Computed values

[LDA] Y4ZnMgO8 (F-43m) (remark: doubtful: it includes the strain energy of another functional's geometry): energy relative to the composition-weighted average of ZnY2O4 and MgY2O4 in their Fd-3m forms = -0.981 meV/atom